Simulation summary

Calculations on one impact of a neutral 5 eV F atom on uncovered TiN(100) substrate (incident along the normal, aimed at a point 0.1 Å from the highest Ti atom, on a line that passes 0.10 Å from Ti 0.2 Å below the top and 0.10 Å from N 2.2 Å below the top, slab at 0 K) with r²SCAN molecular dynamics (remark: not checked against measurements; one trajectory, not a mean) yield a no. of slab bonds still broken at the end of 0.00.
Calculations on one impact of a neutral 25 eV Ar atom on β-Si3N4(0001) with 6.0 Si-H and 6.0 NH per nm² (incident along the normal, aimed at a point 0.1 Å from the highest Si atom, on a line that passes 0.90 Å from H 1.0 Å above the top and 0.10 Å from Si 0.1 Å below the top, slab at 0 K) with r²SCAN molecular dynamics (remark: not checked against measurements; one trajectory, not a mean) yield a no. of slab bonds still broken at the end of 0.00.